Calculated properties

r2SCAN meta-GGA gives the (21-34) surface of In3CrO6 (space group R-3) a surface energy of 1.38 J/m².

r2SCAN meta-GGA gives a (20-25) slab of Zr₂IrAl₃ (space group No. 166) a surface energy of 2.15 J/m².

r2SCAN meta-GGA gives the (110) surface of AgBO2 (space group Cc) (remark: may be polar) a surface energy of 0.45 J/m².

r2SCAN meta-GGA predicts that the (104) surface of FeRh3Al4 (space group P4/mmm) has a surface energy of 2.07 J/m².

r2SCAN meta-GGA gives the (110) surface of KTlSe3 (space group P21/c) a surface energy of 0.10 J/m².

r2SCAN meta-GGA predicts that a (210) slab of ordered ZnGeAs₀.₅P₁.₅ (space group No. 5) has a surface energy of 0.88 J/m².

r²SCAN+rVV10 gives a (101) slab of β-CsBiS₂ a surface energy of 0.33 J/m².

r2SCAN meta-GGA gives a (110) slab of NiRh₃Zn₄ (space group No. 123) (no spin) a surface energy of 1.86 J/m².

r²SCAN+rVV10 predicts that a (100) slab of chalcopyrite ZnSiAs₂ (space group No. 122) has a surface energy of 1.05 J/m².

r2SCAN meta-GGA gives a (100) slab of ZrTi₂Ni (space group No. 63) (no spin) a surface energy of 2.11 J/m².

r2SCAN meta-GGA gives a (011) slab of CaIrO₃ (space group No. 63) a surface energy of 1.30 J/m².

r²SCAN+rVV10 gives a (10-1) slab of SiPN₃ (space group No. 4) a surface energy of 1.58 J/m².

r²SCAN+rVV10 gives a (51-2) slab of AgCdInS₃ (space group No. 8) a surface energy of 0.57 J/m².

r2SCAN meta-GGA gives a (20-25) slab of Lu₂FeAl₃ (space group No. 166) a surface energy of 1.63 J/m².

r2SCAN meta-GGA gives a (221) slab of Ba₄OF₆ (space group No. 111) a surface energy of 0.38 J/m².

r2SCAN meta-GGA predicts that the (101) surface of MgNiGe (space group Pnma) (no spin) has a surface energy of 1.05 J/m².

r2SCAN meta-GGA predicts that the (110) surface of Fe4CoAl (space group P4/mmm) has a surface energy of 2.25 J/m².

r2SCAN meta-GGA predicts that the (301) surface of Na2HgGeSe4 (space group I-42m) has a surface energy of 0.30 J/m².

r2SCAN meta-GGA predicts that a (011) slab of MnGa₆ (space group No. 11) has a surface energy of 0.66 J/m².

r2SCAN meta-GGA gives a (001) slab of Ta₄BeB₃ (space group No. 25) a surface energy of 3.31 J/m².

r2SCAN meta-GGA gives a (100) slab of D011 NiAl₃ (no spin) a surface energy of 1.44 J/m².

r²SCAN+rVV10 gives a (01-1) slab of KNaS₂O₇ (space group No. 2) a surface energy of 0.32 J/m².

r2SCAN meta-GGA gives the (010) surface of ScGa7N8 (space group Cm) a surface energy of 2.53 J/m².

r2SCAN meta-GGA gives the (331) surface of AlN (space group F-43m) (remark: may be polar) a surface energy of 3.30 J/m².

r²SCAN+rVV10 predicts that a (100) slab of cubic perovskite CsCaCl₃ has a surface energy of 0.32 J/m².

r2SCAN meta-GGA gives a (010) slab of Al₂TeS₂ (space group No. 9) a surface energy of 0.31 J/m².

r2SCAN meta-GGA gives the (100) surface of KBi5S8 (space group C2/m) a surface energy of 0.21 J/m².

r2SCAN meta-GGA gives a (10-13) slab of BaGdPd₂P₂ (space group No. 194) a surface energy of 1.03 J/m².

DFT-LDA predicts that a (210) slab of B1 CeN has a surface energy of 1.62 J/m².

r2SCAN meta-GGA predicts that the (30-32) surface of ErIrIn (space group P-62m) has a surface energy of 1.31 J/m².

DFT (PBEsol) gives the (10-10) surface of Pt2Si3 (space group P63/mmc) a surface energy of 1.22 J/m².

r2SCAN meta-GGA gives a (11-1) slab of Li₃Zn₂SbO₆ (space group No. 12) a surface energy of 0.90 J/m².